Simulation summary

Bi<sub>2</sub>La<sub>2</sub>Mg<sub>3</sub>NiO<sub>24</sub>Sr<sub>4</sub>Ta<sub>4</sub> (P-1), (1-11) surface, against: InP by r2SCAN (remark: from the mean of two faces 1.3 eV apart; about 1.0 eV less on a face of like energy) → semilocal ionisation energy 4.86 eV, semilocal electron affinity 1.70 eV